formula & case & functional & remark & electronic energy change of the reaction, ΔE [eV] & ΔG$_{rxn}$ (200 °C, each gas at 1 bar) [eV] & ΔG$_{rxn}$ (300 °C, each gas at 1 bar) [eV] & ΔG$_{rxn}$ (400 °C, each gas at 1 bar) [eV] \\
\hline
reaction Ru(chd)(CO)3(g) + 3 N2O(g) → Ru(s) + C6H6(g) + 3 CO2(g) + H2(g) + 3 N2(g) & chd: 1,3-cyclohexadiene & RPBE//rev-vdW-DF2 & this method missed its lab check, putting depositions too far uphill & -8.20 & -10.99 & -11.50 & -12.01 \\
the reaction Mo(PhEt)2(g) → Mo(s) + 2 cyclo[C(CHCH2)CHCHCHCHCH](g) + 2 H2(g) & PhEt: ethylbenzene & RPBE//rev-vdW-DF2 & this method missed its lab check, putting depositions too far uphill & 0.83 & -1.88 & -2.35 & -2.82 \\
the reaction Rh(acac)(CO)2(g) + 3 NH3(g) → Rh(s) + 3 HCN(g) + 4 CO(g) + 13/2 H2(g) & acac: acetylacetonate & optB88-vdW//rev-vdW-DF2 & this method missed its lab check, putting depositions too far uphill & 10.47 & 2.54 & 1.24 & -0.06 \\
the reaction Ir(acac)(CO)2(g) + 9/2 O2(g) → Ir(s) + 6 CO2(g) + CO(g) + 7/2 H2(g) & acac: acetylacetonate & RPBE//rev-vdW-DF2 & this method missed its lab check, putting depositions too far uphill & -16.79 & -20.23 & -20.81 & -21.41 \\
reaction Ti(N(CH3)2)2Cl2(g) + Si2Cl6(g) + 3 H2(g) → TiSi2(s) + 2 CH3NCH2(g) + 8 HCl(g) & - & r2SCAN+rVV10//rev-vdW-DF2 & this method missed its lab check, putting depositions too far uphill & 9.55 & 5.77 & 5.07 & 4.36 \\
reaction Ti(N(CH3)2)3Cp(g) + 2 [Al(N(CH3)2)3]2(g) → Al3Ti(s) + AlCp(g) + 15 CH3NCH2(g) + 15/2 H2(g) & - & optB88-vdW//rev-vdW-DF2 & this method missed its lab check, putting depositions too far uphill & 27.21 & 9.22 & 6.06 & 2.89 \\
reaction MoO2Cl2(g) + 5 SiH2I2(g) → MoSi2(s) + SiCl2(g) + 2 SiO(g) + 5 H2(g) + 5 I2(g) & - & r2SCAN+rVV10//rev-vdW-DF2 & this method missed its lab check, putting depositions too far uphill & 9.57 & 5.43 & 4.65 & 3.86 \\